{"formula": "Sr2ScNbO6", "sg": "C2/m", "case": "shear strain of +2.4% between the [001] and [010] directions", "xc": "PBEsol", "lowest zone-center optical phonon frequency (negative if imaginary) [cm^-1]": 51.26, "mean high-frequency relative permittivity": 4.984, "polarization-averaged long-wavelength refractive index": 2.232}
{"formula": "SrCu2Sn2", "sg": "C2/m", "case": "+1% [001] uniaxial strain", "xc": "HSE06", "remark": "without LO-TO splitting", "highest phonon wavenumber at q = 0 (without LO–TO splitting) [cm^-1]": 194}
{"formula": "BaCaW2O8", "sg": "I-4", "xc": "PBEsol", "volume [Å^3/atom]": 14.7}
{"formula": "Zr2Hf2CoIrSi4", "sg": "C222", "case": "at the lattice parameters of Zr2Ta2CoIrSi4", "xc": "HSE12s", "net magnetization [μB per atom]": 0.18}
{"formula": "MgSbSeSI", "sg": "C2/m", "xc": "vdW-DF", "heat of formation [eV atom⁻¹]": -0.93}
{"formula": "CaZrCo2", "sg": "P4/mmm", "xc": "RPA@PBEsol", "remark": "doubtful: it includes the strain energy of another functional's geometry", "heat of formation [eV atom⁻¹]": 0.05}
{"formula": "Bi4Te4SeS", "sg": "P2/m", "xc": "SevenNet-0+D3(BJ) (machine-learned potential)", "Voigt–Reuss–Hill shear modulus [GPa]": 11.91, "E_Hill [GPa]": 32.54, "highest Γ-point phonon frequency of the simulation cell [cm^-1]": 162.8, "mixing energy relative to Bi2Te2Se and Bi2Te2S in the R-3m structure [meV/atom]": 1.753, "Poisson's ratio ν_H in the Hill approximation": 0.366}
{"formula": "NaSrSb", "sg": "F-43m", "xc": "optB88-vdW", "remark": "without LO-TO splitting", "highest phonon wavenumber at q = 0 (without LO–TO splitting) [cm^-1]": 147}
{"formula": "ordered Zr0.5Hf0.5N", "sg": "P-6m2", "xc": "PBEsol", "C33 [GPa]": 562.7, "C44 [GPa]": 128.4, "Poisson's ratio ν_H in the Hill approximation": 0.250, "longitudinal acoustic velocity (polycrystalline average) [km s⁻¹]": 6.806, "aggregate shear-wave velocity V_S [km s⁻¹]": 3.930, "Debye temperature from elastic constants [K]": 574.4}
{"formula": "K2PtS2", "sg": "Immm", "case": "+3% equibiaxial strain in (010)", "xc": "HSE06", "calculated min. direct gap [eV]": 2.943}
{"formula": "Mo3Al5", "sg": "Cmmm", "case": "at the lattice parameters of Ta3Al5", "xc": "r2SCAN", "mean distance to the closest neighbouring atom [angstrom]": 2.722, "mean distance d_avg of the 12 nearest atoms from the Mo site [angstrom]": 2.854}
{"formula": "Nb2TiAu2", "sg": "I4/mmm", "xc": "HSE06", "heat of formation [eV atom⁻¹]": -0.11}
{"formula": "MgHgS2", "sg": "Pmn21", "xc": "r²SCAN+SOC", "CBM effective mass [m0]": 0.20}
{"formula": "Pb2AlNbO6", "sg": "Pmm2", "xc": "HSE06", "unit cell dimension a [angstrom]": 3.915, "b-axis lattice constant [angstrom]": 7.804, "unit cell dimension c [angstrom]": 4.010, "density [g/cm³]": 8.543, "mean distance to the closest neighbouring atom [angstrom]": 2.018}
{"formula": "Zn3PdAg", "sg": "C2/c", "case": "at 7.5 GPa", "xc": "PBEsol", "remark": "without LO-TO splitting", "highest phonon wavenumber at q = 0 (without LO–TO splitting) [cm^-1]": 240}
{"formula": "SnSeTe", "sg": "P-3m1", "case": "+1.5% equibiaxial strain in (0001)", "xc": "rVV10", "strain energy [meV/atom]": 1.494, "average in-plane stress (tensile positive) [GPa]": 0.571}